Simulation summary

Formula & Symmetry & Case & Theory & Remark & Substitution energy [eV] \\
\hline
FeSi-type RuSi & P213 & Te substituting for Si, 1 in 16 & vdW-DF3-opt2 & doubtful: it includes the strain energy of another functional's geometry & 3.29 \\
Pb7SnS6Se2 & P-1 & Cu substituting for Pb (next to 5 S and 1 Se), 1 in 14 & HSE06 hybrid DFT & doubtful: it includes the strain energy of another functional's geometry & 1.28 \\
Y2VPO8 & I-4m2 & S substituting for O (next to 1 P), 1 in 24 & HSE06 hybrid DFT & - & 4.28 \\
rhombohedral BiKLi$_{6}$O$_{6}$ & R-3m, #166 & point defect Si$_{Bi}$, 1 of 4 replaced & DFT (PBEsol) & doubtful: two programs disagree under PBEsol & -2.58 \\
rhombohedral AlN$_{2}$Sc & R3m, #160 & point defect S$_{N}$ (next to 4 Sc), 1 of 16 replaced & HSE06 hybrid DFT & - & 1.56 \\
MgScPd4Ga2 & P4/mmm & Co substituting for Pd, 1 in 16 & r2SCAN meta-GGA & - & 1.17 \\
tetragonal BiTi$_{7}$ & I4/mmm, #139 & point defect Sc$_{Ti}$ (next to 4 Bi and 8 Ti), 1 of 28 replaced & DFT (PBEsol) & doubtful: it relaxed to a cell whose proportions differ from the given one's by over 8% & -0.36 \\
orthorhombic CaInZn & Pnma, #62 & point defect Ga$_{In}$, 1 of 8 replaced & HSE06 hybrid DFT & doubtful: it includes the strain energy of another functional's geometry & 0.03 \\
tetragonal Ca$_{2}$PdPt$_{3}$Zn$_{4}$ & P-4m2, #115 & point defect Cd$_{Zn}$ (site 2 of 3), 1 of 16 replaced & HSE06 hybrid DFT & doubtful: it includes the strain energy of another functional's geometry & 0.47 \\
orthorhombic monostrontium ruthenate & C222$_{1}$, #20 & point defect Pb$_{Sr}$ (10-fold site), 1 of 8 replaced & DFT (PBEsol) & - & 4.32 \\
tetragonal AlBa$_{3}$O$_{5}$ & I4/mcm, #140 & point defect Pb$_{Al}$, 1 of 8 replaced & DFT (PBEsol) & - & 5.05 \\
tetragonal tribarium silicate & I4/mcm, #140 & point defect Cd$_{Si}$, 1 of 4 replaced & HSE06 hybrid DFT & - & 11.09 \\
tetragonal Nb$_{5}$Se$_{4}$ & I4/m, #87 & point defect Li$_{Nb}$ (7-fold site), 1 of 15 replaced & HSE06 hybrid DFT & - & -0.70 \\
Ta5W3 & P4/mmm & Sc substituting for Ta (site 3 of 3), 1 in 20 & r2SCAN meta-GGA & - & 1.33 \\
monoclinic AlAs$_{2}$In$_{5}$P$_{4}$ & Pm, #6 & point defect Ge$_{P}$ (site 3 of 4), 1 of 16 replaced & r²SCAN+D3(BJ)+SOC & doubtful: it includes the strain energy of another functional's geometry & 1.67 \\
rhombohedral AgBa$_{3}$S$_{6}$U & R-3c, #167 & point defect Pa$_{U}$, 1 of 4 replaced & r2SCAN meta-GGA & - & -0.68 \\
Y2CBr2 & R-3m & As substituting for C, 1 in 7 & r2SCAN meta-GGA & doubtful: it includes the strain energy of another functional's geometry & -1.75 \\
tau-boride Al$_{3}$B$_{6}$Co$_{20}$ & - & point defect Se$_{B}$, 1 of 6 replaced & DFT (PBEsol) & - & 2.06 \\
D024 Pt$_{3}$Ti & - & point defect W$_{Ti}$ (site 1 of 2), 1 of 8 replaced & HSE06 hybrid DFT & - & 3.19 \\
monoclinic La$_{2}$O$_{9}$SiTi$_{2}$ & C2/m, #12 & point defect Hf$_{La}$ (19-fold site), 1 of 4 replaced & SevenNet-0+D3(BJ) (machine-learned potential) & - & 1.55 \\
rhombohedral CoCu$_{2}$S$_{8}$Ti$_{3}$ & R-3m, #166 & point defect Br$_{S}$ (next to 1 Cu and 3 Ti), 1 of 16 replaced & optPBE-vdW & doubtful: it includes the strain energy of another functional's geometry & 0.35 \\
Ti4Fe3Pd & P4/mmm & Al substituting for Fe (site 1 of 3), 1 in 12 & DFT (PBEsol) & - & 0.43 \\
monoclinic MgSSeZn & Cm, #8 & point defect Cu$_{Zn}$ (site 1 of 3), 1 of 9 replaced & vdW-DF2 & doubtful: it includes the strain energy of another functional's geometry & 1.80 \\
orthorhombic Ba$_{2}$BiPd$_{4}$Sn$_{3}$ & C222, #21 & point defect Ga$_{Sn}$ (5-fold site), 1 of 9 replaced & HSE06 hybrid DFT & doubtful: it includes the strain energy of another functional's geometry & 0.02 \\
hexagonal Fe$_{2}$Ge$_{3}$Mn$_{3}$ & P6$_{3}$/mcm, #193 & point defect Os$_{Fe}$, 1 of 8 replaced & DFT (PBEsol) & - & 1.06 \\
trigonal SbTe & P-3m1, #164 & point defect Cr$_{Sb}$ (site 3 of 3), 1 of 18 replaced & r²SCAN+D3(BJ) & doubtful & 1.02 \\
orthorhombic LaN$_{4}$Ta$_{2}$ & Cmcm, #63 & point defect Lu$_{La}$, 1 of 6 replaced & r²SCAN+SOC & doubtful: it includes the strain energy of another functional's geometry & -0.31 \\
rhombohedral CdHg$_{3}$STe$_{3}$ & R3m, #160 & point defect Cu$_{Cd}$, 1 of 4 replaced & optPBE-vdW & doubtful: it includes the strain energy of another functional's geometry & 0.90 \\
monoclinic CsH$_{3}$Li$_{2}$O$_{3}$ & P2$_{1}$/m, #11 & point defect Se$_{O}$ (site 2 of 3), 1 of 12 replaced & DFT-LDA & doubtful: it includes the strain energy of another functional's geometry & 3.15 \\
L12 AuCu3 & Pm-3m & Be substituting for Cu, 1 in 24 & r2SCAN meta-GGA & - & 0.10 \\
Na3AlAs2 & Ibam & P substituting for As, 1 in 16 & HSE06 hybrid DFT & doubtful: it includes the strain energy of another functional's geometry & 0.05 \\
cubic AgCuSn & F-43m, #216 & point defect Pb$_{Ag}$, 1 of 8 replaced & DFT-LDA & doubtful: it includes the strain energy of another functional's geometry & 0.11 \\